Calculated properties

formula & space group & method & remark & ω_max(Γ) [cm-1] \\
\hline
RbY2TlTe4 & P-6m2 & DFT-PBEsol & without LO-TO splitting & 190 \\